DFT results

crystal & method & remark & result \\
\hline
RuCl4* on mixed Ru/Si-terminated RuSi(110) (CsCl structure) & detailed balance with unit sticking on RPBE//rev-vdW-DF2 & the same calculation in rev-vdW-DF2 missed its lab check on binding energies & log10 of the rate constant for desorption in s⁻¹ at 200 °C -5.8; log10 of the rate constant for desorption in s⁻¹ at 300 °C -1.7; log10 of the rate constant for desorption in s⁻¹ at 400 °C 1.2 \\
gas-phase dissociation Ge(SMe)4 → Ge(SMe)3 + SMe & ωB97M-V//ωB97X-D3(BJ) & not checked against measurements & bond dissociation energy at 0 K 3.10 eV \\